amorphous InGaZnO4 cooled from the melt at 270 K/ps, O atom (bonded to 1 In, 1 Ga and 1 Zn; 2.76 Å from the defect) at an O vacancy holding two H (charge 0; as two H on metals; the missing O was bonded to 2 In, 1 Ga and 1 Zn; nearest metals Ga at 1.8 Å, In at 2.2 Å, In at 2.3 Å, Zn at 2.3 Å and In at 3.6 Å) by r2SCAN meta-GGA (remark: such values missed their lab check; a learned potential made the glass) -> NQCC C_Q for ¹⁷O -2.56 MHz, quadrupole asymmetry parameter η 0.86